DFT results

* amorphous InGaZnO₄, metal atom (of those within 4 Å) whose 1s level changes most at an O vacancy (charge +2): HSE06 ΔSCF on r2SCAN geometries (remark: not checked against measurements; a learned potential made the glass; without the cell's charged background, about 0.2 eV higher per unit of positive charge; some sites include a lasting rearrangement of the glass) mean In 3d core-level binding-energy shift over the 8 sites bonded to 4 O (relative to the In mean in the defect-free film) 0.57 eV, mean In 3d core-level binding-energy shift over the 13 sites bonded to 5 O (relative to the In mean in the defect-free film) 0.39 eV, ΔEB(Zn 2p) relative to the Zn average in the defect-free film (mean of 32 sites where the atom is Zn) 0.57 eV, min. ΔBE(Zn 2p) (32 Zn sites, vs. mean Zn BE of the defect-free film) -0.75 eV, Eb(Zn 2p, highest of 32 Zn sites) − Eb(Zn 2p, defect-free film mean) 1.28 eV, mean Zn 2p core-level binding-energy shift over the 12 sites bonded to 3 O (relative to the Zn mean in the defect-free film) 0.86 eV